DFT results

magnesium aluminum oxide spinel (space group Fd-3m, No. 227) by DD-PBE0 -> calculated band gap 8.89 eV
orthorhombic GeTiO4 (space group Cmmm, No. 65) by DFT-r2SCAN -> Debye temperature derived from elastic moduli 783.0 K
monoclinic RbKCaSnO4 (space group P2/m, No. 10), -3% (001) biaxial strain by PBEsol+D3 -> calculated band gap 2.33 eV
orthorhombic W3Ru intermetallic (space group Immm, No. 71) by DFT-HSE06 -> DOS near E_F (about ±0.2 eV) 0.585 states/eV per atom, average v_F 5.542 10⁵ m/s
orthorhombic barium calcium bismuth oxide (BaCa4Bi2O2) (space group Pmm2, No. 25) by HISS+SOC -> volume per atom 26.3 Å³ per atom
monoclinic Cs4Sn4BrCl11 (space group Pm, No. 6) by DFT-PBEsol -> mean clamped-ion dielectric constant 3.840, mean long-wavelength refractive index 1.960
monoclinic CsRb2InBr3Cl (space group Pm, No. 6) by SCAN+rVV10 -> electron band mass 0.69 m₀
tetragonal gallium aluminum antimonide (Ga2AlSb3) (space group I-4m2, No. 119), +3.6% [100] uniaxial strain by PET-OMat-S (machine-learned potential) -> strain energy per atom 8.372 meV atom⁻¹, uniaxial stress (tension positive) 2.402 GPa
Sn4SiGe3 (space group P3m1) by optB88-vdW -> formation enthalpy 0.06 eV/atom
Ta2AlSn3 (space group Fmm2) by vdW-DF-cx (remark: doubtful: it includes the strain energy of another functional's geometry) -> ΔH_mix relative to TaSn2 (I4/mcm) and TaAl2 (I4/mcm) 48.13 meV atom⁻¹
tetragonal RbK4CuO2Te (space group P4/mmm, No. 123) by MGGAC -> calculated band gap 1.51 eV
monoclinic CaC2 (calcium acetylide) (space group C2/c, No. 15), at the lattice parameters of SrC2 by DFT-HSE06 -> calculated smallest valence-to-conduction band gap at the same k-point 4.383 eV
tetragonal sodium lithium sulfide (NaLiS) (space group P4/nmm, No. 129) by DFT-r2SCAN -> formation enthalpy -1.42 eV/atom
CoB (space group Pnma), -1.6% biaxial strain in the (001) plane by DFT-HSE06 -> strain energy per atom 7.008 meV atom⁻¹, direction-averaged in-plane stress σ_ip (positive for tension) -9.628 GPa
WN (space group Pm-3m) by rev-vdW-DF2 -> calculated band gap 0.00 eV
IrGaO4 (space group I41md) by DFT-PBEsol -> DOS near E_F (about ±0.4 eV) 0.385 states/eV per atom, Hill-averaged shear modulus G_H 99.21 GPa, VRH-averaged elastic modulus E 261.6 GPa, elastic tensor component C11 453.9 GPa, elastic tensor component C12 65.41 GPa, elastic tensor component C13 170.8 GPa
cubic ZrRuRhGa intermetallic (space group F-43m, No. 216) by DFT (LDA) -> formation enthalpy -0.78 eV/atom
monoclinic titanium niobium selenide (TiNbSe4) (space group P2/m, No. 10), +1% (001) biaxial strain by rVV10 -> lowest zone-centre optic mode frequency (negative when imaginary) 94.68 cm-1
cubic zinc yttrium oxide (ZnY2O4) (space group Fd-3m, No. 227) by DD-RSH-CAM+SOC -> calculated smallest valence-to-conduction band gap at the same k-point 5.840 eV
orthorhombic HgSbS3 (space group Cmc2_1, No. 36), at the lattice parameters of InSbS3 by r2SCAN+D3(BJ) -> calculated band gap 0.00 eV
tetragonal PtTeO4 (space group I-4, No. 82) by DFT-PBEsol -> calculated smallest valence-to-conduction band gap at the same k-point 0.602 eV
triclinic Te2O3F2 (space group P-1, No. 2), +1% (001) biaxial strain by r2SCAN+D3(BJ) -> volume per atom 14.6 Å³ per atom
Cu3SbTe4 (space group P-43m) by DFT-HSE06 -> volume per atom 28.1 Å³ per atom
rhombohedral Ga5P3AsSb (space group R3m, No. 160) by DFT-HSE06 -> calculated smallest valence-to-conduction band gap at the same k-point 0.605 eV, hole conductivity effective mass (directional harmonic mean) 0.202 m₀